Crystal & Symmetry & Case & Method & Remark & Result \\
\hline
a-InGaZnO$_4$ model prepared by cooling at 270 K/ps & - & metal atom (of those within 4 Å) whose 1s level changes most at interstitial H (charge +1) & LAK ΔSCF on r²SCAN geometries & not checked against measurements; a learned potential made the glass; without the cell's charged background, about 0.2 eV higher per unit of positive charge; some sites include a lasting rearrangement of the glass & lowest In 3d binding energy shift among 8 In sites with respect to the In average in the defect-free film -0.04 eV; maximum ΔE$_B$(In 3d) over 8 In-occupied sites, referenced to the mean for In in the defect-free film 0.75 eV; average In 3d chemical shift for indium bonded to 5 O (3 sites, relative to the mean indium binding energy in the defect-free film) 0.40 eV; average In 3d chemical shift for indium bonded to 6 O (4 sites, relative to the mean indium binding energy in the defect-free film) 0.11 eV; mean Zn 2p core-level binding-energy shift over 12 Zn sites (relative to the Zn mean in the defect-free film) 0.44 eV; lowest Zn 2p binding energy shift among 12 Zn sites with respect to the Zn average in the defect-free film -0.08 eV \\
Si & #227 & interstitial O at the 90° Shockley partial, Burgers vector 1/6⟨112⟩, line along ⟨110⟩, glide plane (111), core structure: glide set, with the single-period reconstruction, one defect per 15.4 Å of line & r2SCAN & - & shortest bond length of O at the dislocation core in the 0 charge state 1.65 angstrom; Löwdin charge on O at the dislocation core in charge state 0 -0.79 e; distance from the dislocation core center to the most stable site, q = 0 1.3 angstrom; Voronoi excess volume, before segregation, of its most favourable core site at charge 0 1.1 % \\
bare TiN(100) surface & - & reaction SiMe3(OMe) → C4H11OSi* + H* (by C-H scission, on the surface's metal atoms; SiMe3(OMe) = methoxytrimethylsilane), 1.16 nm² supercell & optB88-vdW//r²SCAN+rVV10 & not checked against measurements & reaction energy with the products still adsorbed, referenced to the separated reactants -0.58 eV \\
β-Si$_3$N$_4$ & - & O-O pair (O$_\text{N}$–O$_\text{i}$), charge 0, spin 1/2, on the N site with 3 Si at a mean 1.73 Å, about Cs symmetry, nucleus: O with 1 Si at 1.64 Å, part of the defect and with the most spin & HSE06 & - & net p-electron spin within the atom's projector augmented-wave sphere 0.555 electrons \\
zinc-blende InSb & #216 & As-for-Sb substitution, each chemical potential set to the energy per atom of the pure element & HSE06 & an unsure finite-size correction; not checked against measurements & formation energy (E$_F$ = E$_g$/2) -0.15 eV; ground-state defect charge for E$_F$ − E$_V$ = E$_g$/2 0.00 e; defect formation energy of the 0 charge state for E$_F$ at the valence band edge -0.15 eV \\
α-cristobalite SiO2(101) with 4.9 single silanols per nm² & - & band of the Si-O stretch of OH bonded to Si (mixed with the bend of OH bonded to Si; motion of the slab's own bonds; 2 modes per cell) at the reacting site before the step Mo(CO)6 → Mo(CO)5* + CO, 1.6 nm² cell & r²SCAN+rVV10 & - & mean bond length ⟨r⟩ of the stretching bonds 1.630 angstrom; axial component of the bond's Cartesian interatomic force constant 26.2 eV/Å²; relative weight of the specified vibration in the band 57 % \\
tantalum nitride (Ta$_2$N) & #164 & r2SCAN-optimized geometry & HSE06 & - & resistivity–mean free path product for transport along a, constant-λ approximation 12.1 ×10⁻¹⁶ Ω m²; product of bulk resistivity and electron mean free path for current along c, with constant mean free path 7.43 ×10⁻¹⁶ Ω m²; resistivity-mean free path product ρλ in the constant-λ approximation (from the orientationally averaged conductivity) 9.99 ×10⁻¹⁶ Ω m² \\
gaseous Si(NsBu2)⁻ & - & triplet, anion of: (di-sec-butylamido)silicon & B2GP-PLYP-D3(BJ)//ωB97X-D3(BJ) & the singlet is spin-contaminated, so the true gap may differ much; a ground state's spin is unsure & electronic energy difference (singlet minus triplet) 0.10 eV \\
aqueous-phase scission of the silicon–oxygen bond in Si(OH)$_3$-OSiH$_3$ (a molecular model for SiO$_2$) by the F⁻ ion & - & no further explicit waters, etchant at 1 mol/L, associative path & DLPNO-CCSD(T)/CBS//B3LYP-D4 plus ωB97M-V/SMD solvation & this method missed its lab check; with so few waters the separated reactants lie too high, so the etchant seems too reactive & Gibbs free energy barrier at 25 °C (largest rise from the reactants or any preceding minimum) 42.2 kJ mol⁻¹; log10 of the per-bond transition state theory rate in s⁻¹ at 25 °C in 1 M etchant 5.4 \\
Σ33 (441)[1-10] symmetric tilt grain boundary in fcc Ir & - & - & PBEsol + Landauer transport & the same calculation in r2SCAN missed its lab check; may include another fault beside the boundary & area-normalized resistance 0.634 fΩ m²; average electron reflection coefficient 56.1 %; G/A (Landauer) 0.8852 ×10¹⁵ S/m² \\
polar orthorhombic (Pca21) ZrO$_2$ with Ti on 6.25% of the cation sites & - & ε$_{xx}$ = ε$_{yy}$ = -1% referred to the polar phase's (001) plane, this phase's own lowest-energy orientation, one SQS realization, Zr$_{30}$Ti$_2$O$_{64}$ & LDA & not checked against measurements & relative energy with respect to the ferroelectric Pca2_1 film 0.0 meV per formula unit \\
gas-phase reaction YCp2(OEt) → YCp2 + OEt & - & - & a collision-limit estimate on r²SCAN-D4//PBE0-D3(BJ) & not checked against measurements & log₁₀ of the upper-bound high-pressure-limit rate coefficient in s⁻¹ at 200 °C -31.0; log₁₀ of the upper-bound high-pressure-limit rate coefficient in s⁻¹ at 300 °C -22.1; log₁₀ of the upper-bound high-pressure-limit rate coefficient in s⁻¹ at 400 °C -15.9 \\
reaction Ru(EtCp)2* → Ru(EtCp)* + (EtCp)* on Ru(0001) precovered with 5.0 H per nm² & - & surface cell area 1.59 nm² & harmonic transition-state theory on r²SCAN+rVV10//rev-vdW-DF2 & the same calculation in rev-vdW-DF2 missed its lab check on clean surfaces' barriers; the search may have missed a lower arrangement of the layer; a lower path, on which other bonds change too, may exist; the path may rise further; only an estimate, as no saddle converged; may be too fast, as any rise to the separated fragments isn't counted & log10(k$_1$/s⁻¹), forward step, T = 200 °C -4.6; log10(k$_1$/s⁻¹), forward step, T = 300 °C -1.4; log10(k$_1$/s⁻¹), forward step, T = 400 °C 0.8; base-10 logarithm of the reaction probability per incident gas molecule at 300 °C, if not blocked by the layer -3.3 \\
Si(CH$_3$)$_3$(N(CH$_3$)$_2$) surface species on W(110) & - & - & rev-vdW-DF2 & this method missed its lab check & E$_{ads}$ (negative if bound) -1.13 eV; formation energy ΔE$_f$ with respect to gaseous CH$_4$, NH$_3$, SiH$_4$ and H$_2$ 1.08 eV \\
cleavage of the Si-N bond in Si(NH$_2$)F$_2$-NHSiH$_3$ (a Si3N4 model cluster) by aqueous F⁻ & - & 3 additional explicit water molecules, 1 M etchant, associative mechanism & PBE0-D3(BJ)/SMD//B3LYP-D4 & this method missed its lab check; in ωB97M-V/SMD it lies below a neighboring minimum, so is no barrier from that side & Gibbs energy of the hydrogen-transfer transition state TS5 referenced to infinitely separated reactants at 25 °C 6.5 kJ mol⁻¹ \\
gas-phase reaction Al(N(CH3)2)2(hfac) → Al(CH3NCH2)(hfac) + HN(CH3)2 & - & hfac: hexafluoroacetylacetonate & RPBE//PBE0-D3(BJ) & the same calculation in ωB97M-V missed its lab check on main-group barriers; the saddle lies below the separated products & single-step activation enthalpy at 298 K 201.4 kJ mol⁻¹ \\
polar orthorhombic (Pca21) ZrO2 with Ge on 3.12% of the cation sites and uncompensated vacancies on 1.56% of the O sites & - & stress-free, one quasi-random Zr31GeO63 cell, uniform polarization reversal with the polar and spacer layers swapping roles & r²SCAN+rVV10 & not checked against measurements; the band's highest image may be no saddle & polarization switching barrier 45.6 meV per formula unit \\
gas-phase reaction [CuMe]2 → 2 CuMe & - & - & ωB97M(2)//PBE0-D3(BJ) & not checked against measurements & ΔH$_{diss}$(298 K) 128.1 kJ mol⁻¹ \\
non-crystalline SiC hydrogenated to 42 at.% H (cell formula Si$_{40}$C$_{44}$H$_{60}$) & - & reaction Si-Si + HF → Si-F + H-Si of one molecule with one Si-Si bond, at one 2.49 Å bond picked for a low product, with the attacked Si bonded to 1 H, 2 C and 1 Si, and the leaving Si to 3 C and 1 Si at angles of 98°, 107° and 135° to the bond & rev-vdW-DF2 on r²SCAN+rVV10 geometries & barely checked against measurements; the glass is a bond-switching model; probably about 0.2 eV too low, to judge by coupled cluster on molecules & E$_{TS}$ (vs. free gas + empty glass) 1.61 eV; activation barrier ΔE‡ referenced to the molecule's most stable precursor state at the bond 1.88 eV \\
Nb & #229 & jump of one solute Hf atom into a neighboring Nb vacancy, 2.86 Å hop along (0.5, 0.5, 0.5) in fractional coordinates & r2SCAN & not checked against measurements & energy barrier E$_b$ 0.51 eV \\
single gas-phase pair of neutral Ru and Ba atoms & - & lowest-lying state found, central collision (b = 0), energy in the centre-of-mass frame & scalar-relativistic MP2 & not checked against measurements; far from CCSD(T), as second order isn't enough & distance of closest approach r$_0$ at E = 1 eV 1.764 angstrom; distance of closest approach r$_0$ at E = 3 eV 1.716 angstrom; distance of closest approach r$_0$ at E = 10 eV 1.606 angstrom \\
a-In–Ga–Zn–O with cation ratio In:Ga:Zn = 3:2:1 & - & O atom (neighbours In at 2.07 Å (which has 4 O), In at 2.26 Å (6 O), In at 2.30 Å (5 O), In at 2.33 Å (5 O); 2.94 Å from the defect) at an O vacancy (charge +1; the missing O was bonded to 3 In; nearest metals In at 2.1 Å, In at 2.4 Å, In at 3.2 Å, In at 3.3 Å and Ga at 3.5 Å) & HSE06 on r²SCAN geometries & not checked against measurements; a learned potential made the glass; it may ionize in a larger cell; this form is never the stable one in HSE06 & ¹⁷O isotropic hfcc -115 MHz; principal value of A(¹⁷O) with the smallest magnitude -112 MHz; ¹⁷O hyperfine coupling A$_{yy}$ (intermediate-magnitude principal value) -112 MHz; largest-magnitude ¹⁷O A-tensor principal component -122 MHz \\
(La, Ta) co-doped monoclinic Hf$_{0.5}$Zr$_{0.5}$O$_2$ (P21/c) with 3.12% La and 3.12% Ta on the cation sites & - & 0 GPa, Hf$_{15}$Zr$_{15}$LaTaO$_{64}$ quasirandom supercell, single configuration & r²SCAN+rVV10 & - & theoretical density 8.025 g/cc; effective polar phonon frequency 340 1/cm \\
gas-phase dissociation HfEt⁺ (rearranged) → Hf⁺ + C2H5 & - & - & ωB97M-V//ωB97X-D3(BJ) & not checked against measurements; spin-contaminated; an atom's spin-orbit lowering may be too small & 0 K dissociation energy 2.90 eV \\